Calculated properties

compound & case & method & remark & vibrational frequency in the harmonic approximation [cm-1] \\
\hline
hydroxylated (101) face of α-cristobalite SiO2 with 4.9 OH nm⁻² present as single silanols & band of the torsion of OH bonded to Si (one mode per cell) at the reacting site before the step O-HfBr3* + NH3 → O-HfBr2(NH2)* + HBr (earlier: HfBr4 binds at O-H and loses Br as HBr), cell covering 1.6 square nanometres & rev-vdW-DF2 & such values missed their lab check in r2SCAN+rVV10 & 475 \\